Computed values

crystal & case & functional & remark & energy relative to AcBbA BcCaB stacking [meV per unit cell] \\
\hline
bilayer of α-In2Se3 (fourfold side down) on α-In2Se3 (fourfold side up) midway between AcBbA BcCaB and AcBbA CaAbC stacking & -4% equibiaxial strain, bottom-up stacking notation, uppercase anions & HSE06-D3(BJ) on r2SCAN+rVV10 geometries & not checked against measurements; a layer's own planes slip at some shifts, so it may keep its form only by symmetry; sensitive to the layer spacing, which this method didn't relax & 25.06 \\